Calculated properties

Crystal, Space group, Functional, Result
Mo₂AlC MAX phase, -, r²SCAN, avg. Bader vol. (Mo) 15.8 Å^3; avg. Bader vol. (Al) 12.3 Å^3; avg. Bader vol. (C) 9.0 Å^3
PdCd₂Ga, "P6₃/mmc, No. 194", r²SCAN, avg. Bader vol. (Pd) 19.4 Å^3; avg. Bader vol. (Cd) 18.9 Å^3; avg. Bader vol. (Ga) 16.7 Å^3
LaSe₂F, "Imma, No. 74", r²SCAN, avg. Bader vol. (La) 20.2 Å^3; avg. Bader vol. (Se) 29.8 Å^3; avg. Bader vol. (F) 12.3 Å^3
InTaS₂, "P6₃/mmc, No. 194", r2SCAN+rVV10, avg. Bader vol. (In) 24.7 Å^3; avg. Bader vol. (Ta) 13.0 Å^3; avg. Bader vol. (S) 21.3 Å^3
La₂NiAu, "P2₁/m, No. 11", r²SCAN, avg. Bader vol. (La) 24.0 Å^3; avg. Bader vol. (Ni) 23.3 Å^3; avg. Bader vol. (Au) 30.7 Å^3
Hf2NbSn, P4/mmm, r²SCAN, avg. Bader vol. (Hf) 17.5 Å^3; avg. Bader vol. (Nb) 21.4 Å^3; avg. Bader vol. (Sn) 26.6 Å^3
Cs₂SeS₄, "C2/m, No. 12", r2SCAN+rVV10, avg. Bader vol. (Cs) 36.7 Å^3; avg. Bader vol. (Se) 26.2 Å^3; avg. Bader vol. (S) 28.0 Å^3
Nd₄MgRu, "F-43m, No. 216", r²SCAN, avg. Bader vol. (Nd) 28.6 Å^3; avg. Bader vol. (Mg) 29.6 Å^3; avg. Bader vol. (Ru) 31.2 Å^3
Sc₃MnB₇, "Cmcm, No. 63", r²SCAN, avg. Bader vol. (Sc) 9.7 Å^3; avg. Bader vol. (Mn) 9.4 Å^3; avg. Bader vol. (B) 9.9 Å^3
Sc₅IrCu₄, "P4/mmm, No. 123", r²SCAN, avg. Bader vol. (Sc) 11.1 Å^3; avg. Bader vol. (Ir) 25.6 Å^3; avg. Bader vol. (Cu) 21.9 Å^3
BaIrInGe, P4/nmm, r²SCAN, avg. Bader vol. (Ba) 29.7 Å^3; avg. Bader vol. (Ir) 21.5 Å^3; avg. Bader vol. (In) 36.2 Å^3; avg. Bader vol. (Ge) 22.1 Å^3
Sr₆YMn(BO₃)₆, "P-1, No. 2", r2SCAN+U, avg. Bader vol. (Sr) 16.3 Å^3; avg. Bader vol. (Y) 12.3 Å^3; avg. Bader vol. (Mn) 7.9 Å^3; avg. Bader vol. (B) 1.5 Å^3; avg. Bader vol. (O) 14.8 Å^3